DFT results

When YPtZn(210) surface (Pnma) is calculated with r²SCAN, the workfunction is 3.64 eV.